Calculated properties

Task: estimate the DD-PBE0 on HSE06 geometries result for a gallium atom occupying an aluminum lattice site neighboring a magnesium atom occupying an aluminum lattice site in α-alumina (charge 0, spin 1/2, about C1 symmetry, nucleus: Al with 6 O at 1.83 to 2.01 Å, 1.84 Å from the atom with the most spin).
Answer: ²⁷Al quadrupolar coupling constant 2.82 MHz and net spin within the atom's Voronoi cell -0.008 electrons

Task: estimate the hybrid DFT (HSE06) result for Ru on Al's site in wurtzite AlN in P63mc (charge 0, spin 1/2, about C1 symmetry, nucleus: Al with 4 N at 1.88 to 1.91 Å, 3.21 Å from the atom with the most spin).
Answer: ²⁷Al quadrupolar coupling constant 3.06 MHz, EFG asymmetry parameter η 0.36, net spin within the atom's Voronoi cell 0.003 electrons, local s-channel spin population (PAW-sphere projection) 0.001 electrons, PAW-sphere p spin population of the atom 0.001 electrons and d contribution to the site's PAW-sphere spin magnetisation 0.001 electrons